compound; symmetry; system; theory; calculated band gap [eV]
Y2Pt2O5; P42/m; -; HSE12s; 3.57
AuS₂Sb; Pnma, orthorhombic; at 3 GPa; M08-HX; 3.85